First-principles data

r2SCAN+rVV10 gives Mo2 N10 Rb1 Ta7 (Amm2) a magnetization M of 0.00 μ_B/atom.
DFT (r2SCAN) predicts that Al1 Br6 Li1 Ni1 (P1̄) (remark: the magnetic order is undecided) has a magnetization M of 0.22 μ_B/atom.
r2SCAN+rVV10 gives F3 In1 V1 (Pm3̄m) a magnetization M of 0.00 μ_B/atom.
r2SCAN+rVV10 predicts that B6 C2 N4 Na5 (P3̄) has a magnetization M of 0.00 μ_B/atom.
DFT (r2SCAN) gives La2 Mn3 O9 (P3̄c1) a magnetization M of 0.00 μ_B/atom.
DFT (r2SCAN) gives C2 Li1 S2 Ta1 Zr2 (R3̄m) a magnetization M of 0.00 μ_B/atom.
DFT (r2SCAN) predicts that N8 Sb3 Sc9 (P3m1) has a magnetization M of 0.00 μ_B/atom.
r2SCAN+rVV10 gives Se3 Te6 Tl1 Zn8 (P1) a magnetization M of 0.00 μ_B/atom.
rev-vdW-DF2 predicts that Bi3 Rh1 (Pnma) has a magnetization M of 0.00 μ_B/atom.
r2SCAN0 predicts that Ca23 O32 Rb1 Ta1 Zr3 (Amm2) has a magnetization M of 0.00 μ_B/atom.
DFT (r2SCAN) gives OsTeS (P213) a magnetization M of 0.00 μ_B/atom.
vdW-DF3-opt2 gives PbSnS2 (Cm) a magnetization M of 0.00 μ_B/atom.
r2SCAN+rVV10 predicts that Ba3 Li3 Lu2 O9 Sc1 (C222₁) has a magnetization M of 0.00 μ_B/atom.
r2SCAN+U predicts that Cu1 Ir1 Ni16 O18 (P312) has a magnetization M of 0.11 μ_B/atom.
HSEsol gives Ca2AcPI4 (P3m1) a magnetization M of 0.00 μ_B/atom.
r2SCAN+U gives DyFeO3 (Pnma) (remark: 4f moments left out) a magnetization M of 0.00 μ_B/atom.
DFT (r2SCAN) gives rock-salt lead monotelluride (Fm3̄m) a magnetization M of 0.00 μ_B/atom.
DFT (r2SCAN) predicts that Ge2 Na1 Nb2 O1 Zr2 (P4/nmm) has a magnetization M of 0.00 μ_B/atom.
r2SCAN+U gives Ce1 O7 P2 (Pa3̄) a magnetization M of 0.00 μ_B/atom.
r2SCAN+rVV10 gives FeSe2 (Pa-3) a magnetization M of 0.00 μ_B/atom.
DFT (r2SCAN) gives O8 Sr3 Ta2 (C2/c) a magnetization M of 0.00 μ_B/atom.
r2SCAN+rVV10 predicts that copper dioxide (CuO₂) (Pnnm) has a magnetization M of 0.00 μ_B/atom.
HSE06+D3 predicts that KAgCuSbS4 (I-4) has a magnetization M of 0.00 μ_B/atom.
DFT (r2SCAN) gives I1 Ni1 Si1 Sm2 (P6̄m2) (remark: 4f moments left out; the magnetic order is undecided) a magnetization M of 0.17 μ_B/atom.